Simulation summary

compound & space group & method & V/N [Å3/atom] \\
\hline
BiIn$_{2}$S & R-3m, rhombohedral & optB86b-vdW & 27 \\